First-principles data

Cr-for-S substitution in a freestanding 2H-phase MoS2 monolayer
functional: HSE06 hybrid DFT
thermodynamically stable charge state with the Fermi level at mid-gap: 0.00 e
highest thermodynamically stable charge state: 1 e
most negative stable charge state: -1 e

an adatom of S on free-standing monolayer phosphorene
functional: rev-vdW-DF2
thermodynamically stable charge state with the Fermi level at mid-gap: 0.00 e

O-for-Te substitution in a freestanding monolayer of GaTe
functional: HSE06 hybrid DFT
thermodynamically stable charge state with the Fermi level at mid-gap: 0.00 e
only stable charge state: 0.00 e

H adsorbed on free-standing monolayer 1T-SnSe2
functional: r2SCAN+rVV10
thermodynamically stable charge state with the Fermi level at mid-gap: 1 e

Nb-for-W substitution in a freestanding 2H-phase WTe2 monolayer
functional: rev-vdW-DF2
thermodynamically stable charge state with the Fermi level at mid-gap: -1 e

free-standing 2H-MoTe2 monolayer with an adsorbed Bi atom
functional: dielectric-dependent range-separated hybrid r2SCAN
thermodynamically stable charge state with the Fermi level at mid-gap: 0.00 e
highest thermodynamically stable charge state: 1 e
most negative stable charge state: 0.00 e

interstitial H inside the layer in free-standing monolayer 2H-WS2
functional: r2SCAN+rVV10
thermodynamically stable charge state with the Fermi level at mid-gap: 1 e

an adatom of Sb on free-standing monolayer h-BN
functional: dielectric-dependent range-separated hybrid r2SCAN
thermodynamically stable charge state with the Fermi level at mid-gap: 0.00 e
highest thermodynamically stable charge state: 1 e
most negative stable charge state: -1 e

Mn_W + H adatom pair in a suspended 2H-WSe2 monolayer
functional: rev-vdW-DF2
thermodynamically stable charge state with the Fermi level at mid-gap: 0.00 e

N on S's site in free-standing monolayer 1T-SnS2
functional: dielectric-dependent range-separated hybrid r2SCAN
remark: a further charge may be stable
thermodynamically stable charge state with the Fermi level at mid-gap: 0.00 e
highest thermodynamically stable charge state: 2 e
most negative stable charge state: -1 e

Pd-for-S substitution in suspended single-layer penta-PdS2
functional: HSE06 hybrid DFT
thermodynamically stable charge state with the Fermi level at mid-gap: 0.00 e
only stable charge state: 0.00 e

Cl_Se point defect in 1L Janus WSSe (2H), free-standing
functional: HSE06 hybrid DFT
remark: a further charge may be stable; a charge is only barely stable
thermodynamically stable charge state with the Fermi level at mid-gap: 1 e
highest thermodynamically stable charge state: 1 e
most negative stable charge state: -1 e